Simulation summary

* cubic Ca1 I3 Tl1 in Pm-3m, cubic: DD-RSH-CAM with spin-orbit coupling computed bandgap energy 3.86 eV
* tetragonal F3 Tl1 in I4/mcm, tetragonal: r2SCAN computed bandgap energy 1.84 eV
* orthorhombic ZnGeN2: HSE06 computed bandgap energy 3.25 eV [observed: band gap = 3.4 eV (vapor-liquid-solid grown, photoluminescence)]
* monoclinic Mn1 O4 Ta1 in P2/c, monoclinic: r2SCAN+U computed bandgap energy 0.86 eV
* monoclinic Cl7 Co2 W1 in P2/c, monoclinic: r2SCAN+U computed bandgap energy 2.58 eV
* orthorhombic C1 N2 Na2 in Fdd2, orthorhombic: r2SCAN+rVV10 computed bandgap energy 3.25 eV
* orthorhombic As1 S1 Se1 in Fdd2, orthorhombic: HSE06 computed bandgap energy 1.89 eV
* trigonal Cu1 Gd1 P2 Zn1 in P3m1, trigonal: r2SCAN computed bandgap energy 0.00 eV
* rhombohedral As1 F6 Li1 in R-3, rhombohedral: r2SCAN+rVV10 computed bandgap energy 6.74 eV
* H4POBr in P1: HSE06 computed bandgap energy 4.50 eV
* Li2ZnSiSe4 in I-4: HSE06 computed bandgap energy 3.75 eV
* rhombohedral B1 P1 S6 Sc2 in R3, rhombohedral: HSE06 computed bandgap energy 2.41 eV
* orthorhombic Cu1 K2 S4 Ta1 in Fddd, orthorhombic: HSE06 computed bandgap energy 3.44 eV
* rhombohedral B2 Ca1 O6 Pt1 in R-3, rhombohedral: r2SCAN+rVV10 computed bandgap energy 2.74 eV
* half-Heusler ScAuSn in F-43m, cubic: TASK computed bandgap energy 0.34 eV
* cubic N3 O1 Ti4 in Pm-3m, cubic: PBE computed bandgap energy 0.00 eV
* Hf(SO4)(TeO3) in P3: r2SCAN+rVV10 computed bandgap energy 5.12 eV
* orthorhombic K1 Rb1 S2 Sn1 in Pnma, orthorhombic: r2SCAN+rVV10 computed bandgap energy 0.64 eV
* cubic Mg1 Se4 Zn3 in P-43m, cubic: r2SCAN+rVV10 computed bandgap energy 2.13 eV
* tetragonal As2 Au1 Fe1 Li2 in P-4m2, tetragonal: HSE06 computed bandgap energy 0.80 eV
* TbPtIn in P-62m: PBE (remark: 4f levels left out) computed bandgap energy 0.00 eV
* tetragonal Be1 N3 Sr1 in P4/mbm, tetragonal: PBE computed bandgap energy 0.00 eV
* tetragonal As5 Nb4 Rh5 in I-4, tetragonal: r2SCAN computed bandgap energy 0.99 eV
* monoclinic Ag1 Bi1 Se3 Sn1 in C2/m, monoclinic: HSE06 computed bandgap energy 0.34 eV
* tetragonal Br6 Cs2 Ta1 in I4/mmm, tetragonal: r2SCAN+rVV10 computed bandgap energy 0.36 eV
* pyrite PtP2: DD-r2SCANH with spin-orbit coupling computed bandgap energy 1.78 eV
* Sc2SnF8 in Cmcm: HSE06 computed bandgap energy 5.12 eV
* tetragonal Ac2 S4 Sr1 in I-42d, tetragonal: r2SCAN computed bandgap energy 2.93 eV
* orthorhombic Cs1 Rb1 S2 in Imm2, orthorhombic: HSE06 computed bandgap energy 2.77 eV
* cubic Al3 Co3 Si4 in Im-3m, cubic: PBE computed bandgap energy 0.00 eV
* trigonal O1 Ti2 in P-31m, trigonal: r2SCAN computed bandgap energy 0.00 eV
* kalsilite (KAlSiO4) in P63: r2SCAN computed bandgap energy 5.22 eV